In experiments on AlPO4 (phase not stated), the optical gap is 8.1 eV. Calculations on aluminum orthophosphate (AlPO4) (Cmmm, #65) with HSE06 yield a calculated band gap of 5.5 eV. Calculations on W2Cr3Si (Amm2, #38) with HSEsol yield a calculated band gap of 0.0 eV.